Ba$_3$O$_6$Se (C2/m, #12)
functional: hybrid DFT (HSE06)
magnetic moment: 0.00 μB/atom

kesterite Ag$_2$S$_4$SiZn, (112) surface plane
functional: r2SCAN+rVV10
E$_{surf}$: 0.71 J m-2

IrMgNi (Imma, #74), (101) surface plane
functional: the study of adsorption in HSE06 (starting from r2SCAN's structures)
H adsorption energy (HSE06): -0.55 eV

Mg3CdTe4 (P-43m), start: HSE06
functional: G0W0 from HSE06 (with r2SCAN's spin-orbit coupling added)
minimum direct G0W0 band gap with spin-orbit coupling (HSE06 starting point): 3.23 eV
E$_g$^dir − E$_g$ (HSE06+G0W0, with SOC): 0.00 eV